formula; system; theory; longest O-C bond length within the adsorbate [Å]
CO₂ adsorbed on Ru(0001) with a precoverage of 9.8 CO nm⁻²; cell cross-section 1.02 nm^2; rev-vdW-DF2; 1.18